Simulation summary

Q: What does LDA give for tetragonal Ca2CdSnF8 (space group P4mm, No. 99)?
A: The hole conductivity effective mass (directional harmonic mean) is 3.323 mₑ.

Q: What does vdW-DF-C09 give for WMoSSe3 (space group P3m1)?
A: The hole conductivity effective mass (directional harmonic mean) is 0.860 mₑ.